First-principles data

CoIr3 (C2/m, No. 12) was studied in r2SCAN meta-GGA, where its 3d-projected local density of states at the Fermi level per eV per cobalt atom equals 1.02 and its 5d-projected local density of states at the Fermi level per eV per iridium atom equals 0.66.
CaCoGa6 (P4/mmm, No. 123) was studied in r2SCAN meta-GGA, where its 3d-projected local density of states at the Fermi level per eV per calcium atom equals 0.24, its 3d-projected local density of states at the Fermi level per eV per cobalt atom equals 0.78, its 4s-projected local density of states at the Fermi level per eV per gallium atom equals 0.031 and its 4p-projected local density of states at the Fermi level per eV per gallium atom equals 0.24.